Calculated properties

ordered Sn0.125Ge0.75Si0.125 in P-42m by r2SCAN+rVV10 => heat of formation 0.04 eV/atom
indium iridium oxide (InIrO4) in Cmmm by r2SCAN meta-GGA => heat of formation -1.22 eV/atom